Simulation summary

[DFT-r2SCAN] hcp Ru (20-21)[1-210] symmetric tilt grain boundary containing Ni, one impurity atom per 0.72 nm² (remark: this method missed its lab check): segregation energy from a substitutional site in bulk Ru (negative if bound) (most stable site) = -0.41 eV